Computed values

According to HSE06, Sn3S2Se4 in #164 (P-3m1-type order, 17% pairs of dissimilar atoms) has a theoretical smallest direct gap of 1.756 eV.
According to WC, SnGeSe4 in I-4 (remark: doubtful: it relaxed to a cell whose proportions differ from the given one's by over 8%) has a mean electron effective mass of 0.17 electron masses.
According to PBE+D3, Cu3O2Se in #187 (under 5 GPa pressure) has a theoretical band gap of 0.00 eV.
According to PBE, YAl2BN4 in #156 has a theoretical smallest direct gap of 2.113 eV.